Calculated properties

pristine iridium (111) substrate, Cl atom (bonded to 3 Ir of the surface) of reacted SiHCl3 (split into Cl2Si (on Ir), H (on Ir) and Cl (on Ir)), coverage 0.98 per nm² by PBEsol ΔSCF on r²SCAN+rVV10 geometries (remark: not checked against measurements; other products may be lower) → Cl 2p3/2 core-electron binding energy shift (ΔCEBE) relative to Cl bound to Si in an isolated SiHCl₃ molecule once the adsorbate-free substrate's work function is added -2.04 eV
bare β-Si₃N₄ (0001) surface, Cl atom (bonded to Si of the surface) of reacted SiCl4 (split into Cl3Si (on N and Si) and Cl (on Si)), coverage 0.67 per nm² by r²SCAN ΔSCF on r²SCAN+rVV10 geometries (remark: not checked against measurements; the surface is metastable, as it has a lower form; other products may be lower) → Cl 2p3/2 binding energy shift relative to Cl bonded to Si in gas-phase SiCl₄ -1.75 eV, initial-state contribution to the Cl 2p3/2 core-level shift relative to Cl bonded to Si in gas-phase SiCl₄ -0.45 eV, core-hole screening part of the Cl 2p3/2 CLS relative to Cl bonded to Si in an isolated SiCl₄ molecule -1.30 eV
pristine p(2×2)-reconstructed Si(100) with buckled dimers, Cl atom (bonded to Zr; one of 2 alike) of intact adsorbed ZrCl4, coverage 0.85 per nm² by HSE06 ΔSCF on r²SCAN+rVV10 geometries (remark: not checked against measurements; partly dissociated, with a bond stretched by over 18%; at best metastable, as a reacted form is lower) → Cl 2p3/2 binding energy shift relative to Cl bonded to Zr in gas-phase ZrCl₄ -2.93 eV
SiO₂(101) (α-cristobalite, 4.9 F nm⁻²), Cl atom (bonded to Zr; one of 4 alike) of intact adsorbed ZrCl4, coverage 0.61 per nm² by HSE06 ΔSCF on r²SCAN+rVV10 geometries (remark: not checked against measurements) → Cl 2p3/2 binding energy shift relative to Cl bonded to Zr in gas-phase ZrCl₄ -0.79 eV
(001) facet of monoclinic-phase HfO₂, fluorinated to 7.6 bridging F per nm², Cl atom (bonded to Hf of the surface) of reacted SiMe3Cl (split into C3H9Si (on O) and Cl (on Hf)), coverage 0.95 per nm² by PBEsol ΔSCF on r²SCAN+rVV10 geometries (remark: not checked against measurements; one of several forms of this termination; the surface is metastable, as it has a lower form; other products may be lower) → chemical shift ΔE_b of the Cl 2p3/2 photoelectron line against Si-bonded Cl in trimethylsilyl chloride vapour -1.66 eV
pristine tungsten (110) substrate, Cl atom (bonded to 3 W of the surface) of reacted SiMe3Cl (split into C3H9Si (on W) and Cl (on W)), coverage 0.88 per nm² by PBEsol ΔSCF on r²SCAN+rVV10 geometries (remark: not checked against measurements; other products may be lower) → core-level Cl 2p3/2 binding-energy shift (relative to Cl bonded to Si in gaseous SiMe3Cl, after adding the adsorbate-free surface's work function) -0.70 eV
p(2×1)-O/Mo(110) (0.5 ML, threefold hollow), Cl atom (in Cl3Hf; bonded to Hf) of the adsorbed product of the step HfCl4 → HfCl3* + Cl*, coverage 0.89 per nm² by RPBE ΔSCF on r²SCAN+rVV10 geometries (remark: not checked against measurements; the product may have lower forms) → Cl 2p3/2 core-electron binding energy shift (ΔCEBE) relative to Cl bound to Hf in an isolated HfCl₄ molecule once the adsorbate-free substrate's work function is added -2.07 eV
clean α-Al₂O₃(0001), Cl atom (bonded to Al of the surface) of reacted Cl2 (split into Cl (on O) and Cl (on Al)), coverage 0.73 per nm² by PBEsol ΔSCF on r²SCAN+rVV10 geometries (remark: not checked against measurements; other products may be lower) → ΔE_B(Cl 2p3/2) relative to Cl-bound Cl in Cl₂ gas -5.05 eV
amorphous InGaZnO₄ surface at a coverage of 6.9 OH per nm², Cl atom (in Cl3HOTa; bonded to Ta) of the adsorbed product of the step O-TaCl4* + H2O → O-TaCl3(OH)* + HCl (earlier: TaCl5 binds at O-H and loses Cl as HCl), coverage 0.86 per nm² by r²SCAN ΔSCF on r²SCAN+rVV10 geometries (remark: not checked against measurements; one small patch, and a learned potential made the glass; the surface is metastable, as it has a lower form; the product may have lower forms) → Cl 2p3/2 core-level shift vs. the mean of the non-equivalent Ta-bonded Cl sites in gaseous TaCl₅ -1.92 eV, initial-state part of the Cl 2p3/2 shift (relative to Cl bonded to Ta in gaseous TaCl5, the mean over its unlike such atoms) -1.20 eV, final-state (screening) part of the Cl 2p3/2 shift (relative to Cl bonded to Ta in gaseous TaCl5, the mean over its unlike such atoms) -0.72 eV
bare CoSi2(111), ending in a Si-Co-Si trilayer, Cl atom (in Cl5Si2; bonded to Si; one of 5 alike) of reacted Si2Cl6 (split into Cl5Si2 (on Co) and Cl (on Co and Si)), coverage 0.91 per nm² by RPBE ΔSCF on r²SCAN+rVV10 geometries (remark: not checked against measurements; other products may be lower; a charge-transfer final state, so the main line may lie higher) → Cl 2p3/2 core-electron binding energy shift (ΔCEBE) relative to Cl bound to Si in an isolated Si₂Cl₆ molecule once the adsorbate-free substrate's work function is added -2.16 eV
pristine rhodium (111) substrate, Cl atom (in Cl4Mo; bonded to Mo, and to Rh of the surface; one of 2 alike) of the adsorbed product of the step MoCl5 → MoCl4* + Cl*, coverage 1.01 per nm² by RPBE ΔSCF on r²SCAN+rVV10 geometries (remark: not checked against measurements; the product may have lower forms) → Cl 2p3/2 core-electron binding energy shift (ΔCEBE) relative to Cl bound to H in an isolated HCl molecule once the adsorbate-free substrate's work function is added -3.97 eV
clean (110) surface of RuAl, Cl atom (bonded to W, and to Ru of the surface; Cl-W 2.42 Å, Cl-surface Ru 2.44 Å) of intact adsorbed WOCl4, coverage 1.00 per nm² by r²SCAN ΔSCF on r²SCAN+rVV10 geometries (remark: not checked against measurements; at best metastable, as a reacted form is lower) → Cl 2p3/2 core-electron binding energy shift (ΔCEBE) relative to Cl bound to W in an isolated WOCl₄ molecule once the adsorbate-free substrate's work function is added -2.67 eV, initial-state Cl 2p3/2 chemical shift referenced to W-bonded Cl in the free WOCl₄ molecule, after adding the surface's pre-adsorption work function -0.20 eV, final-state contribution to the Cl 2p3/2 core-level shift relative to Cl bonded to W in gas-phase WOCl₄, with the work function of the adsorbate-free surface added -2.47 eV
pristine ruthenium (0001) substrate, Cl atom (in Cl4Ta; bonded to Ta) of the adsorbed product of the step TaCl5 → TaCl4* + Cl*, coverage 0.99 per nm² by RPBE ΔSCF on r²SCAN+rVV10 geometries (remark: not checked against measurements; the product may have lower forms) → Cl 2p3/2 XPS chemical shift (work function of the adsorbate-free surface added) from the average of the chemically distinct Cl atoms bonded to Ta in gas-phase TaCl₅ -2.47 eV
hydroxyl-covered monoclinic ZrO₂(1̄11) with a bridging OH density of 4.5 × 10¹⁴ cm⁻², Cl atom (in Cl3Si; bonded to Si) of the adsorbed product of the step O-H* + SiCl4 → O-SiCl3* + HCl, coverage 0.75 per nm² by r²SCAN ΔSCF on r²SCAN+rVV10 geometries (remark: not checked against measurements; the product may have lower forms) → Cl 2p3/2 binding energy shift relative to Cl bonded to Si in gas-phase SiCl₄ -1.67 eV, initial-state contribution to the Cl 2p3/2 core-level shift relative to Cl bonded to Si in gas-phase SiCl₄ -0.72 eV, core-hole screening part of the Cl 2p3/2 CLS relative to Cl bonded to Si in an isolated SiCl₄ molecule -0.95 eV
bare NiSi (010) substrate (Pnma axes, b < a, c), Cl atom (bonded to Si, and to Ni of the surface; one of 2 alike) of intact adsorbed SiCl4, coverage 0.89 per nm² by RPBE ΔSCF on r²SCAN+rVV10 geometries (remark: not checked against measurements; the thin slab distorts; the surface is metastable, as it has a lower form; at best metastable, as a reacted form is lower) → Cl 2p3/2 core-electron binding energy shift (ΔCEBE) relative to Cl bound to Si in an isolated SiCl₄ molecule once the adsorbate-free substrate's work function is added -3.61 eV
pristine copper (111) substrate, Cl atom (bonded to Mo, and to 2 Cu of the surface; one of 2 alike) of intact adsorbed MoOCl4, coverage 1.14 per nm² by RPBE ΔSCF on r²SCAN+rVV10 geometries (remark: not checked against measurements; at best metastable, as a reacted form is lower) → Cl 2p3/2 core-electron binding energy shift (ΔCEBE) relative to Cl bound to Mo in an isolated MoOCl₄ molecule once the adsorbate-free substrate's work function is added -2.24 eV